Calculated properties

1. N at the fcc Ir Σ9 (221)[11̄0] symmetric tilt GB, most favorable interstitial site, 1 solute per 0.89 nm² of boundary: r2SCAN (remark: this method missed its lab check) energy of the segregated solute minus that of the solute on an interstitial site in bulk Ir -1.14 eV